bare a-HfO₂ slab, ligand transfer O* + SiF4 → O-SiF3* + F*, which hands F to a top Hf atom (originally bonded to 5 O), 1.19 nm² cell; HSE06-D3(BJ)//r²SCAN+rVV10 (remark: not checked against measurements; a ligand has nearly transferred in the adsorbed state; one patch of a glass that a learned potential made); pre-reaction adsorption energy, negative for a bound state -2.37 eV
monoclinic ZrO2(010) between TiN(001) electrodes with 5.5 more O per nm², added O atom (bonded to 5 Ti at 2.05 to 2.24 Å; 2.4 Å into the electrode from the electrode's outer plane) at interstitial O (2.4 Å into the electrode from the electrode's outer plane) in a stack; r²SCAN ΔSCF (remark: atoms' shifts narrowly missed their lab check; one small model of the interface; includes a wider rearrangement of the stack; atoms move off their sites); BE(O 1s) from the Fermi level after calibration against a single measured line 530.72 eV
a-SiO₂ with CH₃ bonded to surface Si at 4.1 groups/nm², C atom (in C2H6Al; bonded to 3 H and Al; one of 2 alike) of reacted AlMe3 (split into C2H6Al (on O) and CH3 (on Si)), coverage 0.69 per nm²; r²SCAN on r²SCAN+rVV10 geometries (remark: one small patch, and a learned potential made the glass; other products may be lower); C Bader charge (ground state) -0.65 e; net Bader charge of the core-ionized carbon atom, core-hole charge included -1.37 e; change in adsorbate Bader electron population from the ground state to the core-hole state (overestimates electron transfer) 0.10; spread of the C 1s initial-state shifts across like atoms (highest minus lowest) 0.16 eV
gas-phase dissociative electron attachment e⁻ + CuMe → Cu⁻ + CH3; B2GP-PLYP-D3(BJ)//ωB97X-D3(BJ) (remark: not checked against measurements); reaction threshold energy from thermochemistry at 0 K 1.32 eV
clean W(110) surface, reaction ZrCl4 → ZrCl3* + Cl*, 1.13 nm² cell, gas at 10 Pa; transition-state theory on r²SCAN+rVV10 (remark: this method missed its lab check on sticking probabilities; no saddle was found; the adsorbed molecule has a nearly broken bond; the product can fall back, so it assumes a further step that takes 1 s); lg(r_net / s⁻¹) per site, competing pathways excluded, T = 150 °C -0.3; lg(r_net / s⁻¹) per site, competing pathways excluded, T = 250 °C -0.2; lg(r_net / s⁻¹) per site, competing pathways excluded, T = 350 °C -0.2; lg(r_net / s⁻¹) per site, competing pathways excluded, T = 450 °C -0.2
the gas-phase dissociative electron attachment e⁻ + WCl5(OH) → WCl5 + OH⁻; B2GP-PLYP-D3(BJ)//ωB97X-D3(BJ) (remark: not checked against measurements); reaction threshold energy from thermochemistry at 0 K 1.28 eV
cubic C (space group Fd3̄m, cubic), under a constant hydrostatic pressure of 4 GPa, in tension along [111], other stresses relaxed, stress and strain counted from the hydrostatic state; PBEsol; true tensile stress at 1% strain 12.0 GPa; true tensile stress at 2.5% strain 28.6 GPa; true tensile stress at 5% strain 52.5 GPa; true tensile stress at 7.5% strain 71.4 GPa; true tensile stress at 10% strain 85.0 GPa; true tensile stress at 12.5% strain 92.6 GPa
gaseous HfCl3(dmp), name: trichloro(3-dimethylaminopropyl)hafnium; ωB97M-V//ωB97X-D3(BJ); carbon 2p content of the orbital vacated by vertical electron removal 63 %; hafnium 5d content of the orbital vacated by vertical electron removal 14 %; hydrogen 1s content of the orbital vacated by vertical electron removal 7 %; chlorine 3p content of the orbital vacated by vertical electron removal 6 %; RMS radius of the vertically ionized orbital 1.7 Å
rock salt AlN with Be on 16.7% of the cation sites and Hf on 16.7% of the cation sites, stress-free, one quasi-random Al32Be8Hf8N48 cell; r²SCAN+rVV10; Q_Bader(Al), mean 2.53 e; Q_Bader(Hf), mean 2.40 e; Q_Bader(Be), mean 1.74 e; Q_Bader(N), mean -2.38 e
amorphous oxide with a metal composition of In:Ga:Zn = 1:3:2, O atom (neighbours Ga at 1.82 Å (which has 4 O), Zn at 1.94 Å (4 O), Ga at 1.97 Å (4 O); 2.6 Å from the defect) at interstitial H (charge -1; as H on metal; nearest metals Ga at 1.6 Å, Zn at 1.8 Å, Ga at 3.0 Å, Ga at 3.3 Å and Zn at 3.4 Å); HSE06 on r²SCAN geometries (remark: such values missed their lab check; a learned potential made the glass; usually not the lowest form at this charge); oxygen-17 quadrupolar coupling C_Q 6.58 MHz; asymmetry parameter η of the electric field gradient tensor 0.38
Zr in place of Hf at the 180° domain wall on (100) in polar orthorhombic (Pca21) Hf0.5Zr0.5O2, with the tetragonal pattern reversed and the polar layers in register, cations ordered in planes that alternate along c, charge 0, defect at (0, 0, 0) of the non-polar parent's cell, one defect per 51 Å² of wall, wall moving with oxygen crossing the cation plane; r²SCAN on r²SCAN+rVV10 geometries (remark: not checked against measurements); energy barrier for the domain wall to step through the defect in the easier direction 0.053 eV; harder-direction activation barrier for a domain-wall step across the defect 0.075 eV; highest overall energy barrier for domain-wall motion past the defect in the easier direction 0.140 eV; ΔE_barrier for the DW to pass the defect, overall, harder direction 0.146 eV; domain-wall propagation barrier in the absence of the defect, at equal wall area 0.105 eV
β-Si3N4(0001) with 6.0 OH and 6.0 NH per nm², reaction O-H* + HfCp2Me2 → O-Hf(C5H5)2Me* + CH4 (HfCp2Me2 = bis(cyclopentadienyl)dimethylhafnium), 1.50 nm² cell; optB88-vdW//r²SCAN+rVV10 (remark: r2SCAN+rVV10 missed its lab check on barriers; the slab has a lower form); reaction barrier from the adsorbed state 0.39 eV; saddle-point energy relative to the isolated reactants -0.41 eV